Calculated properties

* tetragonal ordered In₀.₅Al₀.₅P (P4̄m2), interstitial Cr (Crᵢ): HSE (remark: a lower state may be missing; a further charge may be stable; a charge may not be stable; this method missed its lab check) upper limit of the stable charge-state range 2 e
* monoclinic hafnium(IV) oxide, Mg–Nb complex (MgHf–NbHf), charge 0, spin 1/2, about C1 symmetry, nucleus: O with 2 Hf at 2.00 to 2.01 Å and 1 Mg at 2.11 Å, 2.72 Å from the atom with the most spin: HSE (remark: this charge is never the stable one) smallest-magnitude principal value of the ¹⁷O hyperfine tensor -0.06 MHz, intermediate-magnitude principal value of the ¹⁷O hyperfine tensor 0.13 MHz, ¹⁷O principal hyperfine coupling constant (largest in magnitude) -20.0 MHz, core-polarisation term of the isotropic ¹⁷O HFCC 5.42 MHz
* 4H-carborundum, Cl atom occupying a C lattice site paired with a vanadium atom occupying a Si lattice site, 4H polytype, charge +1, spin 3/2, on the quasi-cubic site of C and the quasi-cubic site of Si, about Cs symmetry, nucleus: Si with 4 C at 1.85 to 1.93 Å, 2.7 Å from the atom with the most spin, mean of 2 alike: r2SCAN on HSE06 geometries ∫(ρ↑ − ρ↓) dV over the atom's Voronoi cell 0.019 electrons
* α-cristobalite SiO₂(101) slab bearing 4.9 single silanols (≡Si-OH) per square nanometer of surface, band of the bend of CH bonded to two C and Ru (mixed with the C-C stretch of CH bonded to two C and Ru; the 2nd highest in wavenumber of 3 such; 3 modes per cell) at the reacting site before the step O-Ru(EtCp)* + N2H4 → O-Ru(NHNH2)* + EtCpH (earlier: Ru(EtCp)(dmpd) binds at O-H and loses dmpd as Hdmpd; dmpd = 2,4-dimethylpentadienyl), 1.6 nm² per periodic cell: r2SCAN+rVV10 (remark: such values missed their lab check in r2SCAN+rVV10) intensity-weighted average harmonic wavenumber 1021 cm^-1, vibrational wavenumber in the harmonic approximation with hydrogen exchanged for deuterium 776 cm^-1
* Mo(110), with half a layer of O in threefold hollows (2×1), C atom (in C9H24N3Zr; bonded to 2 H, N, C and Zr) of reacted Zr(NEtMe)4 (split into C9H24N3Zr (on Mo and O) and C3H8N (on Mo)), coverage 0.55 per nm²: r2SCAN ΔSCF on r2SCAN+rVV10 geometries (remark: not checked against measurements; other products may be lower) core-level C 1s binding-energy shift (relative to C bonded to 2 H, N and C in gaseous Zr(NEtMe)4, after adding the adsorbate-free surface's work function) 0.24 eV, initial-state part of the C 1s shift (relative to C bonded to 2 H, N and C in gaseous Zr(NEtMe)4, after adding the adsorbate-free surface's work function) 2.30 eV, final-state (screening) part of the C 1s shift (relative to C bonded to 2 H, N and C in gaseous Zr(NEtMe)4, after adding the adsorbate-free surface's work function) -2.06 eV
* gas-phase reaction GeCl₄ + (CH₃)₂NNH₂ → GeCl₃NHN(CH₃)₂ + HCl: r2SCAN-D4//ωB97X-D3(BJ) ΔH of reaction at 298 K 31.9 kJ/mol
* Si(111), with one H on each top Si atom, then modified (added HF: 2.6 per nm²), recoil ejection of Si2HF3 from the surface, kick along the outward normal to the group Si2HF3 as a whole, which has 2 Si-Si bonds to the surface and whose Si lies 2.96 Å below the highest atom, 1.15 nm² cell at 0 K, one trajectory after a recoil of 15.97 eV: r2SCAN molecular dynamics PE gain (t = 80.8 fs) 7.42 eV
* cubic zinc-blende GaN with 4.17% of the cations substituted by Mg and 4.17% by Sn, fully relaxed, single Ga₄₄Mg₂Sn₂N₄₈ SQS: r2SCAN+rVV10 (remark: not checked against measurements) lattice constant a 4.516 angstrom
* cubic Mo₃Si (trimolybdenum silicide) (Pm3̄n), Pt atom occupying a Si lattice site (PtSi), chemical-potential range limited by precipitation of the pure elements or by vacancies forming spontaneously, without other compounds as competing phases: RPBE on r2SCAN geometries (remark: not checked against measurements) solution energy of Pt under Mo-rich conditions, relative to bulk Pt -0.44 eV, solution energy of Pt under Si-rich conditions, relative to bulk Pt 0.78 eV
* single-layer AgBiP₂Se₆ with the CuInP₂S₆ structure, coherent reversal path at constant lattice: GGA-PBEsol (remark: not checked against measurements) uniform polarization reversal barrier 42.31 meV per 10-atom cell
* β-Si₃N₄(0001) with mixed NH₂ (6.0 per nm²) and NH (6.0 per nm²) termination, reaction Ni(CO)4 → Ni(CO)3* + CO (neutral ligand's displacement), in-plane supercell area 1.50 nm²: ωB97M-V//r2SCAN+rVV10 (remark: not checked against measurements) ΔE‡ (from the adsorbed state) 0.91 eV, apparent barrier referenced to separated reactants 0.49 eV, reverse barrier from the adsorbed products 0.26 eV, overall reaction barrier, maximum energy rise from any state to a subsequent state, including product desorption 0.91 eV
* the reaction CHCCHO* + O* → CHCCO* + OH* on Rh(100): r2SCAN+rVV10//rev-vdW-DF2 (remark: not checked against measurements) reaction energy at infinite separation of the adsorbed species 0.05 eV
* amorphous Ga-Zn oxide (Ga:Zn = 1:5), Zn atom (bonded to 4 O; to 5 O without the defect; 2.29 Å from the defect) at an O vacancy with one H 2.4 Å away (charge -1; as H on metal; the missing O was bonded to 4 Zn; the metals nearest to the vacant site are Zn at 1.6 Å, Zn at 1.6 Å, Zn at 1.8 Å, Zn at 2.3 Å and Zn at 3.2 Å): r²SCAN (remark: such values missed their lab check; a learned potential made the glass; the structure isn't a minimum in HSE06; it may ionize in a larger cell; metals trap two of the electrons, and in HSE06 such forms are almost never as stable as charge +1) ⁶⁷Zn NMR quadrupolar coupling parameter C_Q 16.9 MHz, quadrupolar asymmetry parameter η_Q 0.85
* a-InGaZnO (In:Ga:Zn = 2:1:3), O atom (bonded to 3 Zn at 1.89 to 1.91 Å), pristine structure from quench run 7: r2SCAN with semicore states (remark: such values missed their lab check; a learned potential made the glass) C_Q(¹⁷O) 4.45 MHz
* clean wurtzite ZnO(101̄0), surface Zn atom (bonded to 3 O, and to Cl of the adsorbate; 0.2 Å below the adsorbate-free surface's top heavy atom) beside the adsorbed product of the step Si2Cl6 → SiCl3* + SiCl3* (SiCl3 = trichlorosilyl), at a coverage of 0.75/nm²: PBEsol ΔSCF on r2SCAN+rVV10 geometries (remark: its lab check passed, but had no case like this; the product may have lower forms) ΔBE(Zn 2p3/2) vs. the substrate peak 0.78 eV
* B-diniobium pentoxide, Rh atom occupying a Nb lattice site (RhNb): r²SCAN nearest-neighbor Rh-O distance (charge state +2) 1.81 angstrom, off-center displacement of Rh (charge state +2) 0.20 angstrom, nearest-neighbor Rh-O distance (charge state +1) 1.80 angstrom, off-center displacement of Rh (charge state +1) 0.18 angstrom, nearest-neighbor Rh-O distance (charge state -1) 1.89 angstrom, off-center displacement of Rh (charge state -1) 0.21 angstrom
* the gas-phase reaction MoH2Cp2 + Si(OH)(NH2)3 → MoH2(OSi(NH2)3)Cp + CpH, second reactant: a molecular model of a silanol on nitride; surface modeled: silicon nitride: transition-state theory with Eckart tunneling on ωB97M-V//ωB97X-D3(BJ) (remark: not checked against measurements; another of the model's groups binds in the highest saddle, which may lie too low; part of the path wasn't followed, so the barrier may be higher) decadic logarithm of the fraction of reactive collisions in the infinite-pressure limit at 100 °C -28.0, decadic logarithm of the fraction of reactive collisions in the infinite-pressure limit at 200 °C -23.6, decadic logarithm of the fraction of reactive collisions in the infinite-pressure limit at 300 °C -20.7, decadic logarithm of the fraction of reactive collisions in the infinite-pressure limit at 400 °C -18.7
* reaction Cu(CH3CH(CH2)CH3)* + H* → Cu* + CH3CH(CH3)CH3* on Al/Cu-terminated η2-CuAl(001) (axes b < c < a): harmonic transition-state theory on r2SCAN+rVV10//rev-vdW-DF2 (remark: the same calculation in rev-vdW-DF2 missed its lab check on barriers; a lower minimum lies just before the saddle) log10 of the forward rate constant in site⁻¹ s⁻¹ at 200 °C and unit coverages 1.3, log10 of the forward rate constant in site⁻¹ s⁻¹ at 300 °C and unit coverages 3.4, log10 of the forward rate constant in site⁻¹ s⁻¹ at 400 °C and unit coverages 4.9
* gaseous PN, name: phosphorus mononitride: binary-encounter-Bethe (BEB) theory on Hartree-Fock orbitals with an ωB97M-V threshold (remark: not checked against measurements) total electron impact ionisation cross-section at 12 eV 0.0106 Å²
* Si₃N₄/Al₀.₂₅Ga₀.₇₅N structure with polar interfaces, N atom (bonded to 2 Al at 1.83 to 1.99 Å and 2 Ga at 1.90 to 1.91 Å; 4.6 Å from the defect's centre; 1.3 Å into the Al0.25Ga0.75N from the interface at the N face (000-1) of Al0.25Ga0.75N) at an N vacancy (charge +1; 5.8 Å into the Al0.25Ga0.75N from the interface at the N face (000-1) of Al0.25Ga0.75N) in a stack: PBEsol ΔSCF on HSE06 geometries (remark: atoms' shifts narrowly missed their lab check; one small model of the interface) N 1s CLS vs. the same atom with the defect absent 1.14 eV, N 1s ΔBE, initial-state part (with defect minus without, same atom) 0.99 eV, N 1s ΔBE, final-state part (with defect minus without, same atom) 0.15 eV
* GaN (gallium mononitride), Fe–P complex (FeGa–PN), 0 charge state, C_3v configuration: PBEsol at r2SCAN's lattice ⟨d(P–Ga)⟩ over 3 Ga neighbors of the defect P 2.221 angstrom
* MgZnSe2 (P-4m2), Zr on Mg's site, an ordered alloy: HSE upper limit of the stable charge-state range 2 e, lower end of the stable charge-state range 0.00 e
* polar Pca2₁ phase of HfO₂ with 3.12 cat.% Ca and 3.12 cat.% Mo, 0 GPa, Hf₃₀CaMoO₆₄ quasirandom supercell, single configuration, single domain, 1-axis on the long axis, 3-axis on the polarization vector as defined from cubic fluorite: r2SCAN+rVV10 (remark: not checked against measurements) d33 -2.0 pm/V, d31 -4.2 pm/V, d32 -1.9 pm/V, d15 -3.0 pm/V, d24 7.2 pm/V, d33,f with in-plane substrate clamping, along c -3.79 pm/V
* gas-phase reaction Ga(CH₃)₃ + CH₃CH₂OH → Ga(CH₃CH₂O)(CH₃)₂ + CH₄: ωB97M-V//ωB97X-D3(BJ) (remark: this method missed its lab check on activation energies) enthalpy barrier at 298 K with respect to the free reactants on the singlet potential energy surface 30.2 kJ/mol